We ran r2SCAN on ZrPdSi [Pnma] and found that its mass density is 7.61 g/cc, its formation energy with respect to competing phases is -110 meV/atom, its E_coh is 5.86 eV atom⁻¹ and its N(EF) is 0.07 per eV per atom.
We ran r2SCAN on orthorhombic NdMn4Si2 [Cmmm, no. 65] and found that its mass density is 5.80 g/cc, its formation energy with respect to competing phases is 28 meV/atom and its N(EF) is 0.59 per eV per atom.
When monoclinic Mn2FeGaN [C2/m, no. 12] is calculated with r2SCAN, the mass density is 6.93 g/cc, the formation energy with respect to competing phases is 52 meV/atom, the E_coh is 4.08 eV atom⁻¹ and the N(EF) is 0.34 per eV per atom.
When MnZr8Ge7O32 [C2] is calculated with HSE06, the mass density is 6.01 g/cc and the formation energy with respect to competing phases is 25 meV/atom.
When Th4C3 [R-3m] is calculated with r2SCAN+D4, the mass density is 10.48 g/cc, the formation energy with respect to competing phases is 16 meV/atom and the N(EF) is 0.52 per eV per atom.
When tetragonal Nb4CoSi [P4/mcc, no. 124] is calculated with PBEsol, the mass density is 8.14 g/cc, the formation energy with respect to competing phases is 28 meV/atom and the N(EF) is 0.95 per eV per atom.
We ran PBEsol on cubic Y4Pt3 [I-43d, no. 220] and found that its mass density is 9.75 g/cc, its formation energy with respect to competing phases is 51 meV/atom and its N(EF) is 0.41 per eV per atom.
We ran r2SCAN on TmCuAl [P-62m] and found that its mass density is 7.89 g/cc, its formation energy with respect to competing phases is -64 meV/atom and its N(EF) is 0.57 per eV per atom.